When electrons as charge carriers in Ca11Si4O18S in I4/mmm is calculated with r²SCAN + SOC, the Seebeck coefficient at 900 K (doping 1e+18 per cm³) is -542 μV/K, the Seebeck coefficient at 900 K (doping 1e+19 per cm³) is -345 μV/K and the Seebeck coefficient at 900 K (doping 1e+20 per cm³) is -162 μV/K.
When electrons in epsilon-HfH2 in I4/mmm is calculated with HSE06 + SOC, the Seebeck coefficient at 900 K (doping 1e+18 per cm³) is -17 μV/K, the Seebeck coefficient at 900 K (doping 1e+19 per cm³) is -17 μV/K, the Seebeck coefficient at 900 K (doping 1e+20 per cm³) is -17 μV/K and the Seebeck coefficient at 900 K (doping 1e+21 per cm³) is -21 μV/K.
We ran HSE06 + SOC on holes in Sr4SbPO in I4mm and found that its Seebeck coefficient at 900 K (doping 1e+18 per cm³) is 629 μV/K, its Seebeck coefficient at 900 K (doping 1e+19 per cm³) is 431 μV/K, its Seebeck coefficient at 900 K (doping 1e+20 per cm³) is 242 μV/K and its Seebeck coefficient at 900 K (doping 1e+21 per cm³) is 98 μV/K.
We ran r²SCAN + SOC on electrons as charge carriers in NbTiSbO6 in P-1 and found that its Seebeck coefficient at 900 K (doping 1e+18 per cm³) is -844 μV/K, its Seebeck coefficient at 900 K (doping 1e+19 per cm³) is -646 μV/K, its Seebeck coefficient at 900 K (doping 1e+20 per cm³) is -448 μV/K and its Seebeck coefficient at 900 K (doping 1e+21 per cm³) is -248 μV/K.
When holes in HfAg4Te4 in I-42m is calculated with HSE06 + SOC, the Seebeck coefficient at 900 K (doping 1e+18 per cm³) is 694 μV/K, the Seebeck coefficient at 900 K (doping 1e+19 per cm³) is 496 μV/K, the Seebeck coefficient at 900 K (doping 1e+20 per cm³) is 303 μV/K and the Seebeck coefficient at 900 K (doping 1e+21 per cm³) is 137 μV/K.
When holes in TiY4O4Se4 in C2/m is calculated with r²SCAN + SOC (remark: The undoped crystal's own electrons and holes change the coefficient by 10 μV/K or more up to 10¹⁸ per cm³ at 600 K and up to 10²⁰ at 900 K, and the second set's often at heavier doping and lower temperature too. Those values, of which some even have their sign reversed, hang on the gap, and on giving electrons and holes the same relaxation time. r2SCAN usually makes a gap too narrow. HSE06 gives these bands a gap of 1.18 eV), the Seebeck coefficient at 900 K (doping 1e+18 per cm³) is -122 μV/K, the Seebeck coefficient at 900 K (doping 1e+19 per cm³) is 107 μV/K, the Seebeck coefficient at 900 K (doping 1e+20 per cm³) is 356 μV/K and the Seebeck coefficient at 900 K (doping 1e+21 per cm³) is 182 μV/K.
We ran HSE06 + SOC on electrons as charge carriers in Mo2WS6 in P3m1 and found that its Seebeck coefficient at 900 K (doping 1e+18 per cm³) is -718 μV/K, its Seebeck coefficient at 900 K (doping 1e+19 per cm³) is -521 μV/K, its Seebeck coefficient at 900 K (doping 1e+20 per cm³) is -325 μV/K and its Seebeck coefficient at 900 K (doping 1e+21 per cm³) is -148 μV/K.
We ran r²SCAN + SOC on holes in V2ZnO2F8 in P-1 (remark: The holes are so heavy that they may hop rather than move in bands, which the calculation assumes) and found that its Seebeck coefficient at 900 K (doping 1e+18 per cm³) is 866 μV/K, its Seebeck coefficient at 900 K (doping 1e+19 per cm³) is 667 μV/K, its Seebeck coefficient at 900 K (doping 1e+20 per cm³) is 469 μV/K and its Seebeck coefficient at 900 K (doping 1e+21 per cm³) is 271 μV/K.
When holes in GeS2O6 in P21/c is calculated with HSE06 + SOC (remark: The holes are so heavy that they may hop rather than move in bands, which the calculation assumes), the Seebeck coefficient at 900 K (doping 1e+18 per cm³) is 892 μV/K, the Seebeck coefficient at 900 K (doping 1e+19 per cm³) is 694 μV/K, the Seebeck coefficient at 900 K (doping 1e+20 per cm³) is 495 μV/K and the Seebeck coefficient at 900 K (doping 1e+21 per cm³) is 296 μV/K.
We ran r²SCAN + SOC on electrons as charge carriers in Sn2CsBr5 in I4/mcm and found that its Seebeck coefficient at 900 K (doping 1e+18 per cm³) is -609 μV/K, its Seebeck coefficient at 900 K (doping 1e+19 per cm³) is -411 μV/K, its Seebeck coefficient at 900 K (doping 1e+20 per cm³) is -221 μV/K and its Seebeck coefficient at 900 K (doping 1e+21 per cm³) is -103 μV/K.
When electrons as charge carriers in ZnMg3S4 in P-43m is calculated with r²SCAN + SOC, the Seebeck coefficient at 900 K (doping 1e+18 per cm³) is -472 μV/K, the Seebeck coefficient at 900 K (doping 1e+19 per cm³) is -278 μV/K and the Seebeck coefficient at 900 K (doping 1e+20 per cm³) is -118 μV/K.
When electrons as charge carriers in IrSF in P3m1 is calculated with HSE06 + SOC, the Seebeck coefficient at 900 K (doping 1e+18 per cm³) is -790 μV/K, the Seebeck coefficient at 900 K (doping 1e+19 per cm³) is -591 μV/K, the Seebeck coefficient at 900 K (doping 1e+20 per cm³) is -394 μV/K and the Seebeck coefficient at 900 K (doping 1e+21 per cm³) is -201 μV/K.